A Ga atom (neighbours O at 1.84, 1.85 and 1.87 Å; H at 1.57 Å; nearest metal Zn at 2.96 Å; 1.57 Å from the defect) at an O vacancy holding one H (charge +1; as H on metal; the missing O was bonded to 1 In, 1 Ga and 2 Zn; nearest metals Ga at 1.9 Å, In at 2.3 Å, Zn at 2.6 Å, Zn at 3.1 Å and In at 3.6 Å) in amorphous form of InGaZnO<sub>4</sub> was studied in LAK on r2SCAN geometries (remark: such values missed their lab check; a learned potential made the glass; includes a lasting rearrangement of the glass), where its ⁷¹Ga QCC (C_Q) equals -19.4 MHz and its asymmetry η<sub>Q</sub> of the quadrupole coupling tensor equals 0.61.

Within DFT (r2SCAN), a Ga atom (bonded to 5 O at 1.85 to 2.23 Å) in amorphous form of Ga<sub>2</sub>O<sub>3</sub> (defect-free quenched configuration #3) (remark: such values missed their lab check; a learned potential made the glass) is found to have a ⁷¹Ga QCC (C_Q) of -16.9 MHz and an asymmetry η<sub>Q</sub> of the quadrupole coupling tensor of 0.52.